a collision-limit estimate on PBE0-D3(BJ) run on gas-phase reaction Zr(OMe)4(OMe2) → Zr(OMe)4 + Me2O (remark: not checked against measurements; at the collision or kT/h limit) finished: log10 of an upper bound on the high-pressure rate constant in s⁻¹ (200 °C) = 13.0, log10 of an upper bound on the high-pressure rate constant in s⁻¹ (300 °C) = 13.1
a collision-limit estimate on PBE0-D3(BJ) run on the gas-phase reaction CrI3 → CrI2 + I (remark: not checked against measurements) finished: log10 of an upper bound on the high-pressure rate constant in s⁻¹ (200 °C) = -0.5, log10 of an upper bound on the high-pressure rate constant in s⁻¹ (300 °C) = 2.5, log10 of an upper bound on the high-pressure rate constant in s⁻¹ (400 °C) = 4.6
a collision-limit estimate on PBE0-D3(BJ) run on gas-phase reaction MoO(OMe)4 → MoO(OMe)3 + OMe (remark: not checked against measurements) finished: log10 of an upper bound on the high-pressure rate constant in s⁻¹ (200 °C) = -8.0, log10 of an upper bound on the high-pressure rate constant in s⁻¹ (300 °C) = -3.1, log10 of an upper bound on the high-pressure rate constant in s⁻¹ (400 °C) = 0.3
a collision-limit estimate on r2SCAN-D4//PBE0-D3(BJ) run on the gas-phase reaction Cr(vtms)(CO)5 → Cr(vtms)(CO)4 + CO, vtms: vinyltrimethylsilane (remark: not checked against measurements) finished: log10 of an upper bound on the high-pressure rate constant in s⁻¹ (200 °C) = 2.5, log10 of an upper bound on the high-pressure rate constant in s⁻¹ (300 °C) = 5.1, log10 of an upper bound on the high-pressure rate constant in s⁻¹ (400 °C) = 7.0
a collision-limit estimate on ωB97M-V//PBE0-D3(BJ) run on gas-phase reaction MoOBr4 → MoOBr3 + Br (remark: not checked against measurements; unsure, as CCSD(T) disagrees) finished: log10 of an upper bound on the high-pressure rate constant in s⁻¹ (200 °C) = 6.7, log10 of an upper bound on the high-pressure rate constant in s⁻¹ (300 °C) = 8.6, log10 of an upper bound on the high-pressure rate constant in s⁻¹ (400 °C) = 9.9
a collision-limit estimate on ωB97M-V//PBE0-D3(BJ) run on gas-phase reaction [Ca(acac)2]2 → 2 Ca(acac)2, acac: acetylacetonato (remark: not checked against measurements) finished: log10 of an upper bound on the high-pressure rate constant in s⁻¹ (200 °C) = 0.2, log10 of an upper bound on the high-pressure rate constant in s⁻¹ (300 °C) = 3.5, log10 of an upper bound on the high-pressure rate constant in s⁻¹ (400 °C) = 5.9
a collision-limit estimate on ωB97M(2)//PBE0-D3(BJ) run on gas-phase reaction MoOI4 → MoOI3 + I (remark: not checked against measurements) finished: log10 of an upper bound on the high-pressure rate constant in s⁻¹ (200 °C) = 9.8, log10 of an upper bound on the high-pressure rate constant in s⁻¹ (300 °C) = 11.1, log10 of an upper bound on the high-pressure rate constant in s⁻¹ (400 °C) = 12.0
a collision-limit estimate on PBE0-D3(BJ) run on gas-phase reaction BCl(OiPr)2 → BCl(OiPr) + OiPr (remark: not checked against measurements) finished: log10 of an upper bound on the high-pressure rate constant in s⁻¹ (200 °C) = -39.4, log10 of an upper bound on the high-pressure rate constant in s⁻¹ (300 °C) = -28.9, log10 of an upper bound on the high-pressure rate constant in s⁻¹ (400 °C) = -21.5
a collision-limit estimate on ωB97M-V//PBE0-D3(BJ) run on gas-phase reaction Li(mmp) → Li + mmp, mmp: 1-methoxy-2-methyl-2-propoxo (remark: not checked against measurements) finished: log10 of an upper bound on the high-pressure rate constant in s⁻¹ (200 °C) = -29.3, log10 of an upper bound on the high-pressure rate constant in s⁻¹ (300 °C) = -21.3, log10 of an upper bound on the high-pressure rate constant in s⁻¹ (400 °C) = -15.6
a collision-limit estimate on ωB97M(2)//PBE0-D3(BJ) run on gas-phase reaction AsH3 → AsH2 + H (remark: not checked against measurements) finished: log10 of an upper bound on the high-pressure rate constant in s⁻¹ (200 °C) = -17.6, log10 of an upper bound on the high-pressure rate constant in s⁻¹ (300 °C) = -11.6, log10 of an upper bound on the high-pressure rate constant in s⁻¹ (400 °C) = -7.4
a collision-limit estimate on PBE0-D3(BJ) run on the gas-phase reaction [GaMe2(OAc)]2 → 2 GaMe2(OAc) (remark: not checked against measurements) finished: log10 of an upper bound on the high-pressure rate constant in s⁻¹ (200 °C) = 11.2, log10 of an upper bound on the high-pressure rate constant in s⁻¹ (300 °C) = 12.6
a collision-limit estimate on r2SCAN-D4//PBE0-D3(BJ) run on the gas-phase reaction Si(CH2Ph)(OMe)3 → Si(OMe)3 + CH2Ph (remark: not checked against measurements) finished: log10 of an upper bound on the high-pressure rate constant in s⁻¹ (200 °C) = -14.9, log10 of an upper bound on the high-pressure rate constant in s⁻¹ (300 °C) = -8.8, log10 of an upper bound on the high-pressure rate constant in s⁻¹ (400 °C) = -4.5
a collision-limit estimate on r2SCAN-D4//PBE0-D3(BJ) run on the gas-phase reaction ZrF2Cl2 → ZrF2Cl + Cl (remark: not checked against measurements) finished: log10 of an upper bound on the high-pressure rate constant in s⁻¹ (200 °C) = -37.2, log10 of an upper bound on the high-pressure rate constant in s⁻¹ (300 °C) = -27.8, log10 of an upper bound on the high-pressure rate constant in s⁻¹ (400 °C) = -21.2
a collision-limit estimate on PBE0-D3(BJ) run on gas-phase reaction BF2Cl → BFCl + F (remark: not checked against measurements) finished: log10 of an upper bound on the high-pressure rate constant in s⁻¹ (200 °C) = -57.7, log10 of an upper bound on the high-pressure rate constant in s⁻¹ (300 °C) = -44.6, log10 of an upper bound on the high-pressure rate constant in s⁻¹ (400 °C) = -35.3
a collision-limit estimate on r2SCAN-D4//PBE0-D3(BJ) run on gas-phase reaction TiCl3(NH2) → TiCl3 + NH2 (remark: not checked against measurements) finished: log10 of an upper bound on the high-pressure rate constant in s⁻¹ (200 °C) = -20.2, log10 of an upper bound on the high-pressure rate constant in s⁻¹ (300 °C) = -13.7, log10 of an upper bound on the high-pressure rate constant in s⁻¹ (400 °C) = -9.1
a collision-limit estimate on ωB97M(2)//PBE0-D3(BJ) run on the gas-phase reaction IrCp(C2Me2)(CO) → IrCp(CO) + butyne, C2Me2: 2-butyne, butyne: 2-butyne (remark: not checked against measurements; a ground state's spin is unsure) finished: log10 of an upper bound on the high-pressure rate constant in s⁻¹ (200 °C) = -8.4, log10 of an upper bound on the high-pressure rate constant in s⁻¹ (300 °C) = -3.5, log10 of an upper bound on the high-pressure rate constant in s⁻¹ (400 °C) = -0.1
a collision-limit estimate on CCSD(T)//PBE0-D3(BJ) run on gas-phase reaction TeMe(SiH3) → TeMe + SiH3 (remark: not checked against measurements; spin-orbit coupling is treated only roughly) finished: log10 of an upper bound on the high-pressure rate constant in s⁻¹ (200 °C) = -10.7, log10 of an upper bound on the high-pressure rate constant in s⁻¹ (300 °C) = -5.8, log10 of an upper bound on the high-pressure rate constant in s⁻¹ (400 °C) = -2.4
a collision-limit estimate on CCSD(T)//PBE0-D3(BJ) run on the gas-phase reaction Mo(PhEt)2 → Mo(PhEt) + PhEt, PhEt: ethylbenzene (remark: not checked against measurements) finished: log10 of an upper bound on the high-pressure rate constant in s⁻¹ (200 °C) = -21.1, log10 of an upper bound on the high-pressure rate constant in s⁻¹ (300 °C) = -13.8, log10 of an upper bound on the high-pressure rate constant in s⁻¹ (400 °C) = -8.7
a collision-limit estimate on ωB97M-V//PBE0-D3(BJ) run on gas-phase reaction HfI4 → HfI3 + I (remark: not checked against measurements) finished: log10 of an upper bound on the high-pressure rate constant in s⁻¹ (200 °C) = -19.6, log10 of an upper bound on the high-pressure rate constant in s⁻¹ (300 °C) = -13.1, log10 of an upper bound on the high-pressure rate constant in s⁻¹ (400 °C) = -8.5
a collision-limit estimate on r2SCAN-D4//PBE0-D3(BJ) run on gas-phase reaction IrF4 → IrF3 + F (remark: not checked against measurements) finished: log10 of an upper bound on the high-pressure rate constant in s⁻¹ (200 °C) = -28.8, log10 of an upper bound on the high-pressure rate constant in s⁻¹ (300 °C) = -20.7, log10 of an upper bound on the high-pressure rate constant in s⁻¹ (400 °C) = -15.0
a collision-limit estimate on ωB97M-V//PBE0-D3(BJ) run on the gas-phase reaction Sn(NMe2)2(OiPr)2 → Sn(NMe2)2(OiPr) + OiPr (remark: not checked against measurements) finished: log10 of an upper bound on the high-pressure rate constant in s⁻¹ (200 °C) = -15.0, log10 of an upper bound on the high-pressure rate constant in s⁻¹ (300 °C) = -8.7, log10 of an upper bound on the high-pressure rate constant in s⁻¹ (400 °C) = -4.3
a collision-limit estimate on ωB97M-V//PBE0-D3(BJ) run on the gas-phase reaction Ag(hfac)(PF3) → Ag(hfac) + PF3, hfac: hexafluoroacetylacetonato (remark: not checked against measurements) finished: log10 of an upper bound on the high-pressure rate constant in s⁻¹ (200 °C) = 8.2, log10 of an upper bound on the high-pressure rate constant in s⁻¹ (300 °C) = 9.9, log10 of an upper bound on the high-pressure rate constant in s⁻¹ (400 °C) = 11.2
a collision-limit estimate on ωB97M-V//PBE0-D3(BJ) run on gas-phase reaction Ta(OH)3 → Ta(OH)2 + OH (remark: not checked against measurements; spin-contaminated; a ground state's spin is unsure) finished: log10 of an upper bound on the high-pressure rate constant in s⁻¹ (200 °C) = -39.2, log10 of an upper bound on the high-pressure rate constant in s⁻¹ (300 °C) = -29.5, log10 of an upper bound on the high-pressure rate constant in s⁻¹ (400 °C) = -22.7
a collision-limit estimate on ωB97M-V//PBE0-D3(BJ) run on the gas-phase reaction [MoCl4]2 → 2 MoCl4 (remark: not checked against measurements; a ground state's spin is unsure; at the collision or kT/h limit) finished: log10 of an upper bound on the high-pressure rate constant in s⁻¹ (300 °C) = 13.1